{"compound": "Zn4SeTe3", "space_group": "R3m, rhombohedral", "method": "LDA", "lowest ω_opt(Γ) (< 0 if imaginary) [cm-1]": 35.83}
{"compound": "NH4At", "space_group": "Imm2", "system": "+2% biaxial strain in the (001) plane, other dimensions held", "method": "N12", "strain-induced change in total energy [meV per atom]": 0.247, "average in-plane stress (tensile positive) [GPa]": 0.363}
{"compound": "Nb-Mo compound NbMo2", "space_group": "P4/nmm, tetragonal", "method": "PET-MAD-S 1.6 (machine-learned potential)", "remark": "without LO-TO splitting", "highest Γ-point phonon frequency [cm-1]": 225}
{"compound": "PbSb2O6-type calcium metaantimonate", "system": "-1.5% isotropic strain within the (0001) plane", "method": "PBEsol", "lowest ω_opt(Γ) (< 0 if imaginary) [cm-1]": 132.4, "κl,avg (300 K) [W m-1 K-1]": 10.75, "κL perpendicular to c at room temperature [W m-1 K-1]": 13.38, "c-axis phonon thermal conductivity κph at room temperature [W m-1 K-1]": 5.511, "κl,avg (300 K, no isotope scattering) [W m-1 K-1]": 10.86}
{"compound": "molybdenum vanadium telluride (MoVTe4)", "space_group": "P-6m2, hexagonal", "system": "under uniaxial strain of -3% in the [1-100] direction", "method": "optB88-vdW", "total magnetic moment per atom [μ_B/atom]": 0.16}
{"compound": "barium lanthanum silver sulfide (BaLaAgS3)", "space_group": "Cmcm, orthorhombic", "system": "under uniaxial strain of -1.5% in the [001] direction", "method": "MACE-MPA-0 (machine-learned potential)", "strain-induced change in total energy [meV per atom]": 1.242, "σ_uniaxial (tensile > 0) [GPa]": -0.998}
{"compound": "Ti-Co-Cu-In compound TiCoCuIn", "space_group": "F-43m, cubic", "method": "PET-OMat-S (machine-learned potential)", "volume per atom [Å³ per atom]": 14.6}
{"compound": "W-Ir-Ni compound W2IrNi", "space_group": "P4/mmm, tetragonal", "method": "r²SCAN", "heat of formation [eV per atom]": -0.09}
{"compound": "V-Nb compound VNb3", "space_group": "P4/mmm, tetragonal", "method": "HSE06", "heat of formation [eV per atom]": 0.07}
{"compound": "ruthenium germanide (RuGe2)", "space_group": "C2/m, monoclinic", "system": "P = 10 GPa", "method": "r2SCAN+SOC", "volume per atom [Å³ per atom]": 14.7}
{"compound": "Zr-Ag compound Zr2Ag3", "space_group": "P4/nmm, tetragonal", "system": "-2% isotropic strain within the (100) plane", "method": "r²SCAN", "lowest ω_opt(Γ) (< 0 if imaginary) [cm-1]": 52.10}
{"compound": "Ti6AlSi", "space_group": "P-6m2", "method": "PBEsol", "remark": "without LO-TO splitting", "highest Γ-point phonon frequency [cm-1]": 332}
{"compound": "thallium zirconium fluoride (Tl2ZrF6)", "space_group": "P-3m1, trigonal", "system": "+1% isotropic strain within the (0001) plane", "method": "SevenNet-l3i5 (machine-learned potential)", "volume per atom [Å³ per atom]": 19.5}
{"compound": "hafnium nickel silicide (HfNiSi4)", "space_group": "R-3m, rhombohedral", "system": "constrained to the TiNiSi4 lattice", "method": "WC", "calculated VBM–CBM gap [eV]": 0.00}
{"compound": "Ta-Ir-Al compound TaIr3Al2", "space_group": "P4/mmm, tetragonal", "method": "HISS", "volume per atom [Å³ per atom]": 13.9}
{"compound": "Zn2GeSiN4", "space_group": "I-4, tetragonal", "method": "PBEsol", "static k value": 10.0}
{"compound": "Zn2CdC3N6", "space_group": "C2/m, monoclinic", "method": "MS-B86bl", "remark": "doubtful", "directionally averaged hole effective mass (harmonic mean) [m_e]": 0.811}
{"compound": "Zr-Zn compound ZrZn5", "space_group": "Cmmm, orthorhombic", "method": "HISS", "Debye temperature derived from elastic moduli [K]": 367.1}
{"compound": "barium calcium silver phosphide (BaCaAg2P2)", "space_group": "P-3m1, trigonal", "method": "PBEsol", "bulk modulus [GPa]": 64}
{"compound": "copper zirconium phosphide (Cu2ZrP2)", "space_group": "P-3m1, trigonal", "method": "HSE06", "remark": "without LO-TO splitting", "highest Γ-point phonon frequency [cm-1]": 345}
{"compound": "potassium silver titanium selenide (KAg3TiSe4)", "space_group": "P-43m, cubic", "method": "PBEsol", "bulk modulus [GPa]": 36}
{"compound": "Zr5GeTa2C2", "space_group": "I4/mmm, tetragonal", "method": "r2SCAN+SOC", "D(E) averaged from about 0.4 eV below to about 0.4 eV above EF [states/eV per atom]": 0.741}
{"compound": "cadmium mercury sulfide (Cd4HgS5)", "space_group": "R3m, rhombohedral", "method": "TASK", "calculated VBM–CBM gap [eV]": 1.69}
{"compound": "lanthanum zinc mercury silicide (LaZn2HgSi)", "space_group": "Fmm2, orthorhombic", "method": "HSE06", "D(E) averaged from about 0.4 eV below to about 0.4 eV above EF [states/eV per atom]": 0.213, "E_mix (ref. LaZn3Si and LaHg3Si, both I4mm) [meV per atom]": -28.14}
{"compound": "CdHgZn2Te3Se", "space_group": "Cm, monoclinic", "method": "PBEsol", "volume per atom [Å³ per atom]": 29.6}
{"compound": "YAu3B2", "space_group": "P6/mmm", "method": "r2SCAN-L", "volume per atom [Å³ per atom]": 15.8}
{"compound": "gallium monophosphide", "space_group": "Cmc21, orthorhombic", "experiment": "GaP (F-43m): bulk modulus 88.3 GPa", "method": "PBEsol", "bulk modulus [GPa]": 85}
{"compound": "magnesium zinc oxide (Mg5ZnO6)", "space_group": "R32, rhombohedral", "system": "+0.5% isotropic strain within the (0001) plane", "method": "PBEsol", "lowest ω_opt(Γ) (< 0 if imaginary) [cm-1]": 175.6, "κl,avg (300 K) [W m-1 K-1]": 24.54, "κL perpendicular to c at room temperature [W m-1 K-1]": 18.31, "c-axis phonon thermal conductivity κph at room temperature [W m-1 K-1]": 36.99, "κl,avg (300 K, no isotope scattering) [W m-1 K-1]": 25.30}
{"compound": "silver(I) perrhenate", "space_group": "I-4, tetragonal", "method": "r²SCAN", "elastic stiffness constant C11 [GPa]": 2.29, "elastic stiffness constant C12 [GPa]": 0.17, "elastic stiffness constant C13 [GPa]": 1.41, "elastic stiffness constant C33 [GPa]": 1.28, "elastic stiffness constant C44 [GPa]": 0.07}
{"compound": "magnesium copper hafnium telluride (MgCu2HfTe4)", "space_group": "I-42m, tetragonal", "method": "HSE06", "remark": "doubtful", "electron effective mass m* [m_e]": 0.45}
{"compound": "ZrV2CN2", "space_group": "Imm2, orthorhombic", "system": "constrained to the ZrNb2CN2 lattice", "method": "HSE06", "D(E) averaged from about 0.2 eV below to about 0.2 eV above EF [states/eV per atom]": 0.504}
{"compound": "MgTaCu2", "space_group": "Fm-3m", "method": "PET-OMAD-S (machine-learned potential)", "Hill shear modulus [GPa]": 57.76, "E_VRH [GPa]": 151.6, "elastic stiffness constant C11 [GPa]": 176.4, "elastic stiffness constant C12 [GPa]": 113.5, "elastic stiffness constant C44 [GPa]": 86.72, "Hill-averaged Poisson ratio": 0.312}